Within r²SCAN+rVV10, luzonite AsCu3S4 (remark: 62% if the elements aren't told apart) is found to have a Wulff area fraction of the main facet family of 49 %.
Within r2SCAN, the NTa3Zn3 (211) surface (#227) is found to have an E_surf of 2.3 J/m2.
Sc5Si3 (#193) was studied in r2SCAN, where its mass per unit volume equals 3.27 g cm⁻³, its energy relative to the most stable decomposition products equals -89 meV per atom, its cohesive energy per atom equals 5.07 eV per atom and its DOS(EF) equals 0.60 per eV per atom. When it is measured, the density is 3.3 g/cm³ (Mn5Si3 type).
Within r2SCAN, TaPd4Au4 (I4/mmm) is found to have an atomic volume of 16 Å³ per atom.